Mg2NbRh4In [#123] by DFT-HSE06 (remark: doubtful: the average over energy may be far from the value at the Fermi level itself, and can even change the other way) => DOS near EF (about ±0.2 eV) 0.218 states/eV per atom
YTlGeBr6 [P312] by DFT (LDA) => harmonic mean of the directional hole effective masses 1.455 m0, Hill shear modulus 6.28 GPa, modulus of elasticity (Hill average) 17.27 GPa, elastic stiffness constant C11 40.00 GPa, elastic stiffness constant C12 26.34 GPa
Na3AgBr3I [#8] by r2SCAN+SOC => cell volume per atom 36 Å^3/atom
IrAgCu2 [#10] by PET-OMat-S (machine-learned potential) (remark: without LO-TO splitting) => ω_max(Γ) 235 1/cm
LaTiTaO6 [#163] by DFT-PBEsol => average electronic part of the relative permittivity 4.989, orientationally averaged refractive index in the long-wavelength limit 2.234, birefringence Δn (ne − no) -0.230
LaScCu2O4 [P-3m1], on the lattice of YScCu2O4 by DFT-HSE06 => theoretical smallest valence-to-conduction band gap at the same k-point 3.487 eV
NiLa3O [#221] by PBEsol+SOC => DOS near EF (about ±0.2 eV) 1.313 states/eV per atom
AgAlTe2 [#122] by DFT (LDA) => heat of formation -0.3 eV per atom